DFT results

| crystal | symmetry | system | theory | remark | lattice strain perpendicular to the (0001) planes [%] |
|---|---|---|---|---|---|
| CaCu5-type YNi5 | - | biaxial ε_∥ = +2%, (0001) plane | DFT-PBEsol | - | -1.327 |
| wurtzite zinc telluride | P6_3mc | biaxial ε_∥ = -1.5%, (0001) plane | DFT-PBEsol | - | 0.844 |
| TaNbCo4 | P-6m2 | +1.6% biaxial strain in the (0001) plane | DFT-PBE | - | -1.176 |
| Si5Ge4Sn | R3m | +0.8% biaxial strain in the (0001) plane | DFT-PBE | - | -0.305 |
| rhombohedral ordered Ta0.5Nb0.5C | R-3m | biaxial ε_∥ = +2.25%, (0001) plane | DFT (LDA) | - | -1.660 |
| trigonal InGa3Se3S | P3m1 | biaxial ε_∥ = +1.2%, (0001) plane | PBE+D3(BJ) | - | -0.665 |
| hexagonal ZrCo6Ge3Si3 | P-6m2 | biaxial ε_∥ = +1.6%, (0001) plane | DFT-r2SCAN | - | -0.861 |
| LiSbTe2 | R-3m | -3% biaxial strain in the (0001) plane | DFT-PBE | - | 2.405 |
| rhombohedral lithium tantalum niobium oxide (Li2TaNbO6) | R3 | biaxial ε_∥ = -2.4%, (0001) plane | DFT-PBE | - | 1.429 |
| hexagonal Mn3Ni3SbP2 | P-6 | biaxial ε_∥ = -1.2%, (0001) plane | DFT-PBE | - | 1.503 |
| rhombohedral scandium indium gallium selenide (Sc2InGaSe6) | R3 | biaxial ε_∥ = +3%, (0001) plane | DFT-r2SCAN | - | -2.741 |
| HfZrTiTe6 | P3m1 | +1.5% biaxial strain in the (0001) plane | PBE+D3(BJ) | - | -0.752 |
| hexagonal chromium tungsten nitride (CrWN2) | P-6m2 | biaxial ε_∥ = -1.5%, (0001) plane | DFT-PBEsol | doubtful | 0.674 |
| Sb2Se2Te | R-3m | +1% biaxial strain in the (0001) plane | PBE+D3(BJ) | - | -1.101 |
| CaMg2As2 | P-3m1 | +0.8% biaxial strain in the (0001) plane | DFT-PBEsol | - | -0.494 |
| rhombohedral ordered AgCl0.5Br0.5 | R-3m | biaxial ε_∥ = -3%, (0001) plane | DFT-PBE | - | 4.351 |